DFT results

[r²SCAN molecular dynamics] H-terminated Si(100)-(2×1) (one H per dimer atom), one impact of a neutral 50 eV Ar atom, tilted 55° from normal incidence, impact parameter 1.74 Å relative to H 1.4 Å above the top and 0.54 Å relative to H 1.4 Å above the top, 0 K, depth referenced to the highest host atom (negative above) (remark: one trajectory, not a mean): distance from the impinging particle to its closest neighbor after 26.1 fs of simulation time = 1.85 angstrom, distance from the impinging particle to its closest neighbor after 30.4 fs of simulation time = 1.75 angstrom, distance from the impinging particle to its closest neighbor after 38.3 fs of simulation time = 1.59 angstrom, distance from the impinging particle to its closest neighbor after 55.4 fs of simulation time = 2.37 angstrom, distance from the impinging particle to its closest neighbor after 87.4 fs of simulation time = 2.16 angstrom, distance from the impinging particle to its closest neighbor after 134.7 fs of simulation time = 2.56 angstrom
[r²SCAN molecular dynamics] HCl-dosed β-Si3N4(0001) (2.7 nm⁻² HCl on 6.0 nm⁻² NH2 and 6.0 nm⁻² NH), one impact of a neutral 25 eV Ar atom, along the surface normal, aiming point 0.1 Å from the uppermost Si atom, trajectory missing H 4.3 Å above the top by 1.66 Å and N 3.3 Å above the top by 1.73 Å, 0 K slab, depth d > 0 below the host's highest atom, d < 0 above it (remark: one trajectory, not a mean): distance from the impinging particle to its closest neighbor after 335.2 fs of simulation time = 2.92 angstrom